Calculated properties

[DFT (PBEsol)] Rb₂AsSiH (P2₁/m): conduction-band effective mass = 0.22 mₑ
[r2SCAN meta-GGA] Sr₂ScIn₃O₈ (R3̄m): conduction-band effective mass = 0.34 mₑ
[DFT-LDA] SeOCl₂ (Pca2₁): conduction-band effective mass = 1.37 mₑ
[r²SCAN+D4] F (R-3m), at 6 GPa: conduction-band effective mass = 1.27 mₑ
[HSE06 hybrid DFT] PbCd₂SSe₂ (Cm) (remark: doubtful): conduction-band effective mass = 0.69 mₑ
[DFT-LDA] PdO₂F₂ (P1̄), +0.8% biaxial strain in the (100) plane: conduction-band effective mass = 1.91 mₑ
[WC] Zr₃GeO₈ (I4̄2m): conduction-band effective mass = 1.28 mₑ
[HLE16] LuBiC₃N₆ (R3), +1% biaxial strain in the (0001) plane: conduction-band effective mass = 1.26 mₑ
[HSE06+D3] C₃H₅NS₂ (P1̄), at 3 GPa: conduction-band effective mass = 2.29 mₑ
[r2SCAN meta-GGA] CsPbH (P2₁/m): conduction-band effective mass = 0.12 mₑ
[GLLB-SC] Mg₂GeS₄ (P3̄m1), on the lattice of Mg2SiS4: conduction-band effective mass = 0.34 mₑ
[BEEF-vdW] Ag₂HgSiS₃Se (Cm): conduction-band effective mass = 0.13 mₑ
[DFT (PBEsol)] Rb₃CoH₆ (Fm3̄m), +2.4% biaxial strain in the (111) plane, other dimensions held: conduction-band effective mass = 0.68 mₑ
[HSE06 hybrid DFT] K2BaCd2S4 (C2/m): conduction-band effective mass = 0.32 mₑ
[N12] SrInGaO₄ (Imma): conduction-band effective mass = 0.30 mₑ
[r²SCAN+D3(BJ)] C₄H₉NO₂Se (P1̄), at 6 GPa (remark: doubtful): conduction-band effective mass = 4.99 mₑ
[DFT (PBEsol)] Ba3WO6 (Fm-3m), at 10 GPa: conduction-band effective mass = 0.62 mₑ
[EV93] Mg₄Te₂I₃Br (Cm) (remark: doubtful): conduction-band effective mass = 0.36 mₑ
[r2SCAN meta-GGA] Ba2GaSbO6 (Fm-3m): conduction-band effective mass = 0.17 mₑ
[HSE06+D3] C₄H₁₂CuN₂O₄ (P2₁/c), at 1 GPa (remark: doubtful: two programs disagree under rVV10): conduction-band effective mass = 4.85 mₑ
[HSE06 hybrid DFT] Zn2HgTe3 (P1): conduction-band effective mass = 0.08 mₑ
[HSE06 hybrid DFT] AgScSe₂ (P3m1): conduction-band effective mass = 0.78 mₑ
[optB88-vdW] BaSe₂Mo₂O₁₁ (Cmc2₁), +0.75% biaxial strain in the (010) plane: conduction-band effective mass = 2.12 mₑ
[HSE06 hybrid DFT] NaRhS₂ (R3m): conduction-band effective mass = 0.36 mₑ
[MN12-SX] RbTlLi₂Cd₂Te₄ (C222): conduction-band effective mass = 0.43 mₑ
[r2SCAN meta-GGA] NaAg3HfTe4 (P-43m), +0.8% uniaxial strain along [001]: conduction-band effective mass = 1.94 mₑ
[DFT (PBEsol)] InSbF₆ (R3̄), on the lattice of InAsF6 (remark: doubtful: two programs disagree under PBEsol): conduction-band effective mass = 0.88 mₑ
[DFT (PBEsol)] TeO₂ (Ima2): conduction-band effective mass = 0.45 mₑ
[DFT-LDA] Na₂TlInCl₄ (Imma), on the lattice of Na2TlInBr4: conduction-band effective mass = 0.66 mₑ
[rev-vdW-DF2] HgI (I4/mmm), at 0.5 GPa: conduction-band effective mass = 0.16 mₑ
[r²SCAN-L] ZnAl₂Se₄ (R3̄m), +3% biaxial strain in the (0001) plane, other dimensions held: conduction-band effective mass = 0.19 mₑ
[optPBE-vdW] Ba4Ta2O9 (P63/m), at 4 GPa (remark: doubtful): conduction-band effective mass = 1.11 mₑ